When a C atom (in C2H5Zn; bonded to 3 H and C) of the adsorbed product of the step ZnEt2 → ZnEt* + Et* on bare InP(110) surface (adsorbed at an areal density of 0.68/nm²) is calculated with r²SCAN+rVV10 (remark: the product may have lower forms), the bond length C-H is 1.09 Å, the bond length C-C is 1.53 Å and the height above the adsorbate-free surface's top heavy atom is 3.0 Å.
When a C atom (bonded to 3 H and O) of intact adsorbed MeOH on bare zinc-blende ZnS(110) (coverage 0.82 per nm²) is calculated with r²SCAN+rVV10, the bond length C-H is 1.09 Å, the bond length C-O is 1.44 Å and the height above the adsorbate-free surface's top heavy atom is 2.4 Å.